DFT results

r2SCAN gives CdHg<sub>2</sub>Zn<sub>2</sub>S<sub>5</sub> in R3m a m<sub>e</sub>* of 0.11 m_e.
r²SCAN+SOC predicts that Rb4HgP2 in R-3m has a m<sub>e</sub>* of 0.31 m_e.